MgV2ZrO6 in R3, rhombohedral | HSE06 hybrid DFT | calculated electronic gap between occupied and empty levels 2.250 eV | largest on-site spin moment 1.664 Bohr magnetons
Nb4Ir4Ga2BiSb in I-4 | MACE-MPA-0+D3(BJ) (machine-learned potential) | polycrystalline transverse sound velocity 2.346 km s⁻¹ | Debye temperature from elastic constants 292.6 K
InGaAlP3 in Pm, monoclinic, Ge replacing Ga (site 1 of 2), sublattice concentration 1/4 | vdW-DF-cx (remark: doubtful: it includes the strain energy of another functional's geometry) | substitutional energy 1.4 eV
Cd5HgSSe5 in R3, rhombohedral, Al replacing Cd (site 2 of 3), sublattice concentration 1/10 | r2SCAN meta-GGA | lattice constant a 7.452 Å | c-axis lattice parameter 21.09 Å | mean dopant–neighbour distance over the 4 closest atoms 2.403 Å | volume change per atom -0.536 %